DFT results

Rb2Np2SnSe6 [C2/m] by DFT-HSE06 => calculated electronic band gap 1.37 eV
Na3CuSb3 [C2/m, #12] by r²SCAN+rVV10 => calculated electronic band gap 0.00 eV
Tl3U3ZrS8 [R-3m, #166] by DFT-HSE06 => calculated electronic band gap 0.00 eV
SrHf4S8 [R-3m] by DFT-r2SCAN => σ_abs/V for a small spherical nanoparticle in water at λ = 400–700 nm 2.9 μm²/μm³, σ_abs/V for a small spherical nanoparticle in water at λ = 700–1350 nm 17 μm²/μm³
LaPtSb [P63/mmc, #194] by r²SCAN+rVV10 => 5d orbital population per La atom (occupied states) 2.0, centroid of the occupied La 5d PDOS (EF = 0) -2.97 eV, 4f orbital population per La atom (occupied states) 0.2, centroid of the occupied La 4f PDOS (EF = 0) -2.05 eV, 5d orbital population per Pt atom (occupied states) 9.1, centroid of the occupied Pt 5d PDOS (EF = 0) -3.46 eV
Cs2NpF8 [I4/mmm, #139] by r²SCAN+U => volume per atom 25.3 Å^3/atom
CsLuS2 [P63/mmc, #194] by r²SCAN+rVV10 => mean atoms-in-molecules (AIM) basin volume for Cs 33.7 Å3, mean atoms-in-molecules (AIM) basin volume for Lu 14.0 Å3, mean atoms-in-molecules (AIM) basin volume for S 30.6 Å3
La5Si2P2 [Cmce] by r²SCAN+rVV10 => μ_0M_s 0.032 T, spin polarization of the density of states at the Fermi level -18 %
Cs2IrS2 [Immm, #71] by DFT-HSE06 => maximum magnitude of the atomic-sphere moment μ(Ir) 0.55 μB, maximum magnitude of the atomic-sphere moment μ(S) 0.10 μB
Y2H2Br3Cl [P3m1] by r²SCAN+rVV10 => occupied Cl 3p band centre relative to the VBM -2.80 eV
LiSc3Pa3S8 [R-3m] by DFT-HSE06 => calculated electronic band gap 0.00 eV
Mg2NbIr3 [Cmmm, #65] by DFT-r2SCAN => imaginary dielectric function ε2 (interband only) at 3 eV 22, imaginary dielectric function ε2 (interband only) at 5 eV 12
Rh2Zn11 [I-43m] by DFT-r2SCAN => imaginary dielectric function ε2 (interband only) at 3 eV 19, imaginary dielectric function ε2 (interband only) at 5 eV 9.0
CuAlTeSe [I212121] by DFT-r2SCAN => principal EFG component Vzz at the Cu site 0.70 ×10²¹ V/m², EFG asymmetry (Cu) 0.36, abs(CQ) for Cu 3.72 MHz, highest Cu NQR frequency 1.90 MHz, principal EFG component Vzz at the Al site 0.169 ×10²¹ V/m², EFG asymmetry (Al) 0.88
Ti2Ir5Si [Pbam, #55] by DFT-r2SCAN => 11 component of the elastic stiffness tensor in Voigt notation 509 GPa, 12 component of the elastic stiffness tensor in Voigt notation 155 GPa, 13 component of the elastic stiffness tensor in Voigt notation 211 GPa, 22 component of the elastic stiffness tensor in Voigt notation 474 GPa, 23 component of the elastic stiffness tensor in Voigt notation 238 GPa, 33 component of the elastic stiffness tensor in Voigt notation 466 GPa
Ta4Nb [I4/m, #87] by DFT-r2SCAN => shear modulus G 59.0 GPa, modulus of elasticity in tension 161 GPa, Poisson's ratio σ 0.36, calculated density 15 g/cm3, bulk modulus under hydrostatic loading 198 GPa, Ranganathan–Ostoja-Starzewski anisotropy index 0.02
LaCu3 [Pnma] by DFT-r2SCAN => 44 component of the elastic stiffness tensor in Voigt notation 15.3 GPa, 55 component of the elastic stiffness tensor in Voigt notation 21.8 GPa, 66 component of the elastic stiffness tensor in Voigt notation 33.2 GPa
Cu5FeCl12 [P-1, #2] by r²SCAN+U+rVV10 => volume per atom 21.1 Å^3/atom
C12H16Cu3N16O2 [C2/m, #12] by DFT-HSE06 => maximum magnitude of the atomic-sphere moment μ(Cu) 0.73 μB
NiCu2Al2 [C2/c] by DFT-r2SCAN => average net Bader charge per Ni atom -1.48 e, average net Bader charge per Cu atom -0.82 e, average net Bader charge per Al atom 1.56 e
BaPbF6 [R-3, #148] by DFT-r2SCAN => electron band mass 0.85 m_e
Li2FeScO4 [Imma] by r²SCAN+U => mean atoms-in-molecules (AIM) basin volume for Li 3.1 Å3, mean atoms-in-molecules (AIM) basin volume for Fe 7.6 Å3, mean atoms-in-molecules (AIM) basin volume for Sc 8.0 Å3, mean atoms-in-molecules (AIM) basin volume for O 13.9 Å3
V5Ru6Pd [Immm, #71] by DFT-r2SCAN => volume per atom 13.6 Å^3/atom
Sr2CuAu6Al [C2/m, #12] by DFT-r2SCAN => formation energy from the elements -0.52 eV atom⁻¹